BaCaCuBiO5 [P4mm], N substituting for O (4-fold site), 1 in 20 by r²SCAN+D3(BJ)-ATM (remark: doubtful: it includes the strain energy of another functional's geometry) => energy of substitution 3.89 eV
TaWS2Se2, Br_Se defect (next to 1 Ta and 2 W) in a sheet, 1/12 substitution by HSE06 (remark: doubtful: it includes the strain energy of another functional's geometry) => energy of substitution -0.03 eV
orthorhombic lead(II) zirconate, Ge_Pb defect (8-fold site), 1/8 substitution by r²SCAN+rVV10 => energy of substitution 0.61 eV
hexagonal Mn2Ge [P6_3/mmc], Pt_Mn defect (11-fold site), 1/24 substitution by r2SCAN => energy of substitution -0.48 eV